Within harmonic transition-state theory on r²SCAN+rVV10//rev-vdW-DF2, the surface reaction Ti(NH)Br3(ads) + H(ads) → Ti(NH)Br2(ads) + HBr(ads) on N/Ti-terminated TiN(100) (remark: the same calculation in rev-vdW-DF2 missed its lab check on barriers; freeing the products takes more than this barrier; a reactant or product has no intact minimum) is found to have a log₁₀(k_1/s⁻¹), forward step, per site with θ = 1 for each adsorbed reactant, T = 200 °C of -9.0, a log₁₀(k_1/s⁻¹), forward step, per site with θ = 1 for each adsorbed reactant, T = 300 °C of -5.0 and a log₁₀(k_1/s⁻¹), forward step, per site with θ = 1 for each adsorbed reactant, T = 400 °C of -2.2. Within r²SCAN+rVV10, SrTiO3 with the perovskite structure ((001) film at +3% biaxial strain, space group Ima2) (remark: not checked against measurements) is found to have a strain energy relative to the unstrained cell of 72.8 meV per formula unit and a ½(σ_11 + σ_22) in the film plane (positive when tensile) of 5.9 GPa. gaseous GeH(OH)3⁺ (doublet, cation of: trihydroxygermane) was studied in ωB97X-D3(BJ), where its zero-point energy equals 1.337 eV, its harmonic frequency of the softest vibrational mode equals 172 1/cm and its highest normal-mode frequency (harmonic) equals 3855 1/cm. Within DFT-PBEsol, the bcc W Σ9(114)[1-10] symmetric tilt grain boundary containing interstitial C (one C atom per 0.21 nm² of boundary, pulled along its normal at 0 K with the lateral lattice held, 34-site bicrystal 4.5 Å across at its narrowest with boundaries 13 Å apart, strain counted from the clean bicrystal's length, tension positive) (remark: not fully relaxed) is found to have a normal stress σ_n (ε = 17.25%) of 27.8 GPa and a normal stress σ_n (ε = 18%) of 25.6 GPa. Within r²SCAN ΔSCF on HSE06 geometries, a Si atom (bonded to 1 N at 1.67 Å and 3 C at 1.89 to 1.90 Å; bonded to the added N; 5.7 Å into the 4H-SiC from the interface at the Si face (0001) of 4H-SiC) at a C vacancy with 3 N in place of 3 Si beside it (charge -3; 3.8 Å into the 4H-SiC from the interface at the Si face (0001) of 4H-SiC) in a stack of SiO2 on the polar faces of 4H-SiC (remark: atoms' shifts narrowly missed their lab check; one small model of the interface; includes a wider rearrangement of the stack; atoms move off their sites; the frozen core made Si's shifts 12% too large in test molecules) is found to have a Si 2p CLS vs. the same atom with the defect absent of -0.97 eV. Within r²SCAN on an unrelaxed geometry taken from a crystal, gaseous Hf(C17H29)(C7H7) (C17H29 has SMILES CC(C)c1c[c-](C(C)C)c(C(C)C)c1C(C)C, C7H7 has SMILES C1=CC=C[CH-]C=C1) (from the crystal with space group P21/c, 4 formula units per primitive cell, hypothetical packing copied from the Zr analogue) is found to have an energy of the S = 1 state relative to the S = 0 state of 187 kJ/mol. Within ωB97M-V//ωB97X-D3(BJ), e + HfCl(NH3) → Cl + Hf(NH3)+ + 2e (dissociative ionization, gas phase) (remark: not checked against measurements) is found to have a thermochemical threshold E_th(0 K) of 10.81 eV. Within LAK on r²SCAN geometries, a Zn atom (bonded to 5 O; 3.52 Å from the defect) at an O vacancy holding one H (charge +1; as H on metal; the missing O was bonded to 3 In and 1 Zn; nearest metals Zn at 1.9 Å, In at 2.1 Å, In at 2.5 Å, In at 2.6 Å and Zn at 3.5 Å) in a-In–Ga–Zn–O with cation ratio In:Ga:Zn = 2:1:1 (remark: such values missed their lab check; a learned potential made the glass; the sign means little, as η is near 1) is found to have a C_Q(⁶⁷Zn) of 8.1 MHz. Within r²SCAN+rVV10 with HSE06 band edges, Br on Se's site in wurtzite CdSe (space group P63mc) (with the pure elements as reservoirs) (remark: not checked against measurements) is found to have a midgap formation energy of -0.39 eV and a q minimizing the formation energy E_f(q) at E_F = E_g/2 above the VBM of 1 e. Within scalar-relativistic PBE0, an isolated system of two neutral helium atoms (lowest electronic state found, head-on collision, by centre-of-mass energy) (remark: the same calculation in r2SCAN missed its lab check on noble gases' repulsion below 80 eV) is found to have a r_min(E = 1 eV) of 1.332 angstrom, a r_min(E = 3 eV) of 1.066 angstrom, a r_min(E = 10 eV) of 0.762 angstrom, a r_min(E = 30 eV) of 0.4732 angstrom, a r_min(E = 100 eV) of 0.2315 angstrom and a r_min(E = 300 eV) of 0.1156 angstrom. the reaction SiF2CH3* → SiFCH3* + F* on Co/Si-terminated CoSi(100) was studied in r²SCAN+rVV10//rev-vdW-DF2 (remark: the same calculation in rev-vdW-DF2 missed its lab check; no saddle was found on the path; the slab's lower magnetic state isn't used; the top lies below the separated reactants or products), where its barrier along the proposed path, relative to the adsorbed reactant equals 0.34 eV. Within r²SCAN+rVV10, SiPh(OMe)3 adsorbed on amorphous SiO2 with 4.1 OH per nm² (coverage 0.69 per nm², intact) (remark: one small patch, and a learned potential made the glass; the surface is metastable, as it has a lower form) is found to have a sum of the net atomic Bader charges over the adsorbate of 0.09 e and a vacuum-level change caused by the adsorbate of -0.39 eV.